Na2O in Fm-3m, (111) surface, 19.2 Å film / GGA-PBEsol / mean distance to the nearest neighbour: 2.395 Å / distance between the film's outermost nuclei: 17.59 Å / shortest distance between two atoms: 2.394 Å
Te8Se in C2, (100) surface, 7.4 Å film / GGA-PBEsol / mean distance to the nearest neighbour: 2.762 Å / distance between the film's outermost nuclei: 5.649 Å / shortest distance between two atoms: 2.602 Å
ZrTiO4 in C2/m, (001) surface, 6.5 Å film / GGA-PBEsol / mean distance to the nearest neighbour: 1.883 Å / distance between the film's outermost nuclei: 6.358 Å / shortest distance between two atoms: 1.615 Å
MgCd2ZnO4 in P3m1, (11-20) surface, 8.5 Å film / GGA-PBEsol / mean distance to the nearest neighbour: 2.014 Å / distance between the film's outermost nuclei: 7.413 Å / shortest distance between two atoms: 1.873 Å
GaIn₂Se₃ in P1, two-dimensional crystal, 1 monolayer / r²SCAN+D3(BJ) / mean distance to the nearest neighbour: 2.512 Å / height between the outermost atoms: 5.138 Å / lattice constant a: 6.801 Å
(0 1 0) BiTl₂SbSe₄ surface in C2/m, 4.2 Å slab / GGA-PBEsol / mean distance to the nearest neighbour: 2.744 Å / distance between the film's outermost nuclei: 2.537 Å / shortest distance between two atoms: 2.582 Å
(1 0 0) Cu₅Ni₂ surface in C2/m, 4.1 Å slab / GGA-PBEsol / mean distance to the nearest neighbour: 2.403 Å / distance between the film's outermost nuclei: 3.367 Å / shortest distance between two atoms: 2.361 Å
(0 1 0) ordered In₀.₅Ga₀.₂₅Al₀.₂₅As surface in Cm, 10.4 Å slab / GGA-PBEsol / mean distance to the nearest neighbour: 2.489 Å / distance between the film's outermost nuclei: 8.944 Å / shortest distance between two atoms: 2.420 Å
calcium, (110) surface slab, around 14 angstroms thick, outermost calcium swapped out for magnesium / GGA-PBEsol / mean distance to the nearest neighbour: 3.431 Å / height between the outermost atoms: 10.31 Å / distance from a replaced site to the nearest atom of the rest of the film: 3.267 Å
(0 0 1) ordered Na₂Zn₀.₅Cd₀.₅S₂ surface in I222, 5.4 Å slab / r²SCAN / mean distance to the nearest neighbour: 2.577 Å / distance between the film's outermost nuclei: 2.842 Å / shortest distance between two atoms: 2.399 Å
(1 0 0) PtIrSi₂ surface in Pmn2₁, 7.1 Å slab / GGA-PBEsol / mean distance to the nearest neighbour: 2.348 Å / distance between the film's outermost nuclei: 5.242 Å / shortest distance between two atoms: 2.307 Å
NiCu2 in Immm, (010) surface, 7.0 Å film / r²SCAN / mean distance to the nearest neighbour: 2.450 Å / distance between the film's outermost nuclei: 5.241 Å / shortest distance between two atoms: 2.450 Å